First-principles data

B4Ti4Zn (space group Immm, no. 71) was studied in DFT-r2SCAN, where its bulk elastic modulus equals 193 GPa.
AlAs3CdSi (space group Cm, no. 8) was studied in r²SCAN+rVV10, where its bulk elastic modulus equals 72 GPa.
Zn4Ge3Se10 (space group I-42d) was studied in r²SCAN+rVV10, where its bulk elastic modulus equals 43 GPa.
Within DFT-r2SCAN, Ti2Mo9Tc (space group P-3m1) is found to have a bulk elastic modulus of 246 GPa.
FeSbO3 (space group Cmc21) was studied in r²SCAN+U, where its bulk elastic modulus equals 72 GPa.
AlB8LiY2 (space group Amm2, no. 38) was studied in DFT-PBEsol, where its bulk elastic modulus equals 174 GPa.
Within r²SCAN+rVV10, TcGa2Sn (space group Cmce) is found to have a bulk elastic modulus of 95 GPa.
GdMo5O8 (space group P21/c, no. 14) was studied in r²SCAN+U, where its bulk elastic modulus equals 114 GPa.
Dy3GaO6 (space group Cmc21, no. 36) was studied in DFT-r2SCAN, where its bulk elastic modulus equals 157 GPa.
Cu2O11Ta4 (space group C2/c, no. 15) was studied in DFT-PBEsol, where its bulk elastic modulus equals 198 GPa.
Within DFT-PBEsol, Ga5O10Sc2 (space group R-3m, no. 166) is found to have a bulk elastic modulus of 94 GPa.
Within DFT-r2SCAN, Ga2AlO4 (space group R3m) is found to have a bulk elastic modulus of 143 GPa.
Within r²SCAN+rVV10, pyrite-type CdSe2 (space group Pa-3, no. 205) is found to have a bulk elastic modulus of 61 GPa.
Within DFT-r2SCAN, Nb2Ni (space group P42/mnm, no. 136) is found to have a bulk elastic modulus of 195 GPa.
Ca3Li2Pr3Zn4 (space group P4/mmm, no. 123) was studied in DFT-r2SCAN, where its bulk elastic modulus equals 31 GPa.
Within r²SCAN+rVV10, Cs2Cd3Te4 (space group Pnma) is found to have a bulk elastic modulus of 20 GPa.